Calculated properties

La4Zr3O12 in No. 1, Mg_La center, position 1a, x/a = 0.56, y/b = 0.09, z/c = 0.26
functional: r²SCAN with HSE06 band edges
remark: further charges may be stable
N_unpaired (q = +2): 1
N_unpaired (q = -1): 0.00

C14H13N5O5 in P-1, O vacancy, site 2i at 0.38 0.73 0.93
functional: r²SCAN+rVV10 with HSE06 band edges
remark: Its formation energy is below zero at every Fermi level, so either the crystal takes up this defect in bulk, or a competing phase that would limit it isn't listed
N_unpaired (q = +1): 1
N_unpaired (q = 0): 0.00

CaBi2O4 in No. 15, Sn_Bi center, 8f site at (0.08, 0.26, 0.99)
functional: r²SCAN with HSE06 band edges
N_unpaired (q = +1): 0.00
N_unpaired (q = 0): 1
N_unpaired (q = -1): 0.00

In2Ge2O7 in Fd-3m, Ge on In's site
functional: r²SCAN with HSE06 band edges
remark: further charges may be stable
N_unpaired (q = +1): 0.00
N_unpaired (q = 0): 1